Computed values

* amorphous InGaZnO4 cooled from the melt at 270 K/ps, Ga atom (bonded to 4 O; 3.75 Å from the defect) at an O vacancy (charge +2; the missing O was bonded to 1 In, 1 Ga and 1 Zn; nearest metals Zn at 1.7 Å, In at 2.1 Å, Ga at 2.9 Å, Zn at 3.2 Å and Zn at 3.5 Å): r2SCAN (remark: not checked against measurements; a learned potential made the glass; includes a lasting rearrangement of the glass; without the cell's charged background, about 0.2 eV higher per unit of positive charge; with the core hole its sign may differ) initial-state ΔBE(Ga 1s) vs. the Ga mean in the defect-free film 0.28 eV, initial-state contribution to the Ga 1s binding energy shift, referenced to the same atom with no defect present 0.22 eV